Crystal; Space group; Case; Theory; Remark; Highest zone-center phonon frequency [cm⁻¹]
Al2InSb3; P3m1; under uniaxial strain of +0.5% in the [0001] direction; PBEsol; without LO-TO splitting; 315
HfSi; Cmmm; -; WC; without LO-TO splitting; 318
NbTaMgO6; P-42_1m; under uniaxial strain of -0.8% in the [001] direction; r2SCAN; without LO-TO splitting; 883
ordered Ga0.5Al0.5N; P3m1; -; PET-MAD-S 1.6 (machine-learned potential); without LO-TO splitting; 714